Simulation summary

Formula; Method; Remark; log10 rate constant (cm3 molecule-1 s-1, 100 °C, high-P limit); log10 rate constant (cm3 molecule-1 s-1, 200 °C, high-P limit); log10 rate constant (cm3 molecule-1 s-1, 300 °C, high-P limit); log10 rate constant (cm3 molecule-1 s-1, 400 °C, high-P limit)
gas-phase formation of SiH2BrCl and HCl from SiH2Cl2 and HBr by protonolysis; transition-state theory with Eckart tunneling on r2SCAN-D4//ωB97X-D3(BJ); the same calculation in ωB97M-V missed its lab check on rates; -31.5; -27.5; -24.9; -23.1
gas-phase ligand exchange Hf(N(CH3)2)3Cp + Al(CH3)3 → Hf(N(CH3)2)2(CH3)Cp + Al(N(CH3)2)(CH3)2; transition-state theory with Eckart tunneling on r2SCAN-D4//ωB97X-D3(BJ); "not checked against measurements; part of the path wasn't followed, so the barrier may be higher; overstated, as the saddle lies below the reactants"; -15.3; -15.5; -15.5; -15.5
the gas-phase protolysis W((CH3)3CN)2(N(CH3)2)2 + CH3OH → W((CH3)3CN)2(N(CH3)2)(CH3O) + HN(CH3)2; transition-state theory with Eckart tunneling on PBE0-D3(BJ)//ωB97X-D3(BJ); the same calculation in ωB97M-V missed its lab check on rates; -16.6; -16.4; -16.2; -16.0
gas-phase metathesis reaction V(N(CH3)2)4 + Si2H6 ⟶ VH(N(CH3)2)3 + CH3N(CH3)SiH2SiH3; transition-state theory with Eckart tunneling on PBE0-D3(BJ)//ωB97X-D3(BJ); not checked against measurements; -22.0; -20.6; -19.7; -19.0
exchange reaction GaH2(C2H5)(g) + SiH4(g) → GaH3(g) + SiH3CH2CH3(g); transition-state theory with Eckart tunneling on PW6B95-D3(BJ)//ωB97X-D3(BJ); not checked against measurements; -28.9; -25.7; -23.6; -22.0
abstraction reaction Ga(C2H5)3 + Cl → Ga(CH3CH)(C2H5)2 + HCl in the gas phase; transition-state theory with Eckart tunneling on ωB97M-V//ωB97X-D3(BJ); "in ωB97M-V at 300 °C it's limited by collisions, so only an upper bound; overstated, as the saddle lies below the reactants; the pair may be trapped as a complex"; -9.4; -9.3; -9.3; -9.3
gas-phase protolysis Pt(CH3)CpI2 + HI → PtCpI3 + CH4; transition-state theory with Eckart tunneling on r2SCAN-D4//ωB97X-D3(BJ); the same calculation in ωB97M-V missed its lab check on rates; -31.4; -27.7; -25.2; -23.5
gas-phase ligand exchange Ir(CH2CHCHCH2)Cp + AlCl3 → Ir(CH2CHCHCH2)Cl + AlCpCl2; transition-state theory with Eckart tunneling on r2SCAN-D4//ωB97X-D3(BJ); "not checked against measurements; in ωB97M-V at 300 °C it's limited by the products' separation, so only an upper bound; the pair may be trapped as a complex"; -28.0; -23.7; -20.9; -18.9
gas-phase formation of SiH(CH3)2(OCH2CH3) and CH4 from SiH(CH3)3 and CH3CH2OH by protonolysis; transition-state theory with Eckart tunneling on r2SCAN-D4//ωB97X-D3(BJ); the same calculation in ωB97M-V missed its lab check on rates; -36.8; -32.2; -29.1; -27.0
gas-phase oxidative addition Ru(CH3)Cp(CO) + CH3OH → RuH(CH3O)(CH3)Cp(CO); transition-state theory with Eckart tunneling on r2SCAN-D4//ωB97X-D3(BJ); "the same calculation in ωB97M-V missed its lab check on rates; may be far slower at low pressure"; -15.9; -15.8; -15.6; -15.5
abstraction reaction Nb(CH3O)5 + NH2 → Nb(CH3O)4(HCHO) + NH3 in the gas phase; transition-state theory with Eckart tunneling on r2SCAN-D4//ωB97X-D3(BJ); "not checked against measurements; overstated, as the saddle lies below the reactants"; -9.4; -10.0; -10.6; -11.0
the gas-phase protolysis Ru(C2H5)Cp(CO)2 + CH3SH → Ru(C2H5)(CH3S)(CO)2 + CpH; transition-state theory with Eckart tunneling on ωB97M-V//ωB97X-D3(BJ); "this method missed its lab check on rates; part of the path wasn't followed, so the barrier may be higher"; -32.9; -29.1; -26.6; -24.9
gas-phase protolysis NbCp(CO)4 + HCl → NbCl(CO)4 + CpH; transition-state theory with Eckart tunneling on ωB97M-V//ωB97X-D3(BJ); "this method missed its lab check on rates; a lower saddle may exist"; -34.4; -29.9; -27.0; -24.9
gas-phase formation of Hf(OH)4 and HCl from Hf(OH)3Cl and H2O by protonolysis; transition-state theory with Eckart tunneling on ωB97M-V//ωB97X-D3(BJ); this method missed its lab check on rates; -16.6; -15.9; -15.4; -15.0
gas-phase formation of BCl2SCH3 and HCl from BCl3 and CH3SH by protonolysis; transition-state theory with Eckart tunneling on PBE0-D3(BJ)//ωB97X-D3(BJ); the same calculation in ωB97M-V missed its lab check on rates; -20.6; -19.2; -18.2; -17.5
exchange reaction ZrF4(g) + SiH2Cl2(g) → ZrHF3(g) + SiHCl2F(g); transition-state theory with Eckart tunneling on ωB97M-V//ωB97X-D3(BJ); not checked against measurements; -24.4; -22.4; -21.0; -20.0